DFT results

With DFT-r2SCAN, we obtain for Cu2MgSiSe3S [Cm] an electron effective mass for density of states calculations of 0.20 m_e, a conduction band effective density of states N_c at 300 K of 2.2e+18 cm^-3, an energy of the next conduction band above the lowest one of 0.54 eV, an effective mass of a hole (m*_h) of 1.0 m_e, a hole density-of-states effective mass of 1.8 m_e and an effective density of states in the valence band at 300 K of 6.2e+19 cm^-3.
Calculations on anatase-type O2Sn with DFT-r2SCAN yield a mean Bader effective charge Q_B of Sn of 2.62 e and a mean Bader effective charge Q_B of O of -1.31 e.